Simulation summary

crystal	space group	case	method	remark	work function [eV]
V4AgTe8(001)	#216	5.4 Å thick layer	hybrid DFT (HSE06)	doubtful	5.66
Ta3Mo2(110)	#139	6.8 Å thick layer	DFT (r2SCAN)	-	4.72